With DFT-PBE, we obtain for Sb substituting for Se (site 1 of 6) in W3MoSe6Te2 in P3m1 (1 in 18) (remark: doubtful) a total spin magnetic moment of the cell of 0.000 Bohr magnetons and a highest spin moment of any atom of 0.000 Bohr magnetons.